formula	case	functional	remark	solution energy relative to an isolated Mg atom [eV]
additional Mg atom in F-doped silica glass (SiOF) with 7% F	charge 0, mean over cells' lowest sites	DD-PBE0 on r2SCAN geometries	not checked against measurements; the glass is a bond-switching model	-0.39